Calculated properties

Task: estimate the r2SCAN on r2SCAN+rVV10 geometries result for the reaction Si-O + HBr → Si-Br + H-O of one molecule with one Si-O bond in amorphous SiO₂ (OH/Si = 1/6, modeled as Si₃₆O₇₅H₆) (3 typical bonds, averaged) (remark: barely checked against measurements; the glass is a bond-switching model; probably about 0.2 eV too low, to judge by coupled cluster on molecules; at some sites the attacked bond doesn't fully break; at some sites a higher saddle may lie on the way).
Answer: energy of the transition state with respect to the separated reactants (free molecule and glass) 2.15 eV and reaction barrier measured from the molecule's most stable state beside the bond 1.76 eV